Q: What does r²SCAN give for Ag4 Ge2 Hg1 O7 (Cc, no. 9)?
A: The V/N is 14.6 Å³ per atom.